DFT results

Sc5Hf2Ta3Os10(118) [#139]
functional: r²SCAN
E_surf: 2.98 J m-2

TiWFe2Os2Al2(102) [#122], no spin
functional: r²SCAN
work function Φ: 4.75 eV

K2LaSb3O10 [#141]
functional: r²SCAN
shear modulus of elasticity: 89 GPa
elastic modulus: 218 GPa

ZnNiP2S6(20-3) [#9]
functional: r2SCAN+rVV10
E_surf: 0.39 J m-2

Y6WO12 [#148]
functional: derived from HSE06, and from the study of self-trapping (r2SCAN+rVV10, with the carrier's self-interaction removed), with any spin-orbit correction
calculated bandgap with any SOC correction, minus the depth of the hole polaron level: 2.50 eV

Er3ZnN [#62], neutral N vacancy
functional: r²SCAN
remark: 4f moments left out
vacancy-induced change in total magnetic moment: 0.00 μB

MgSi2O5 [Pbcn]
functional: r²SCAN
remark: without LO-TO splitting
ω_max(Γ): 1159 1/cm

YTa4C5 [#87]
functional: r²SCAN
total magnetic moment per atom: 0.00 μ_B/atom

Sc5Zr7Ni8Cu4Sn12 [#8]
functional: r²SCAN
average vacancy-set energy: 2.52 eV

Na2SnS3 [C2/m]
functional: r²SCAN
total magnetic moment per atom: 0.00 μ_B/atom

SrCuP [#194]
functional: r2SCAN+rVV10
total magnetic moment per atom: 0.00 μ_B/atom

Mg3MnO4 [Cmmm]
functional: r2SCAN+U
B_0: 165 GPa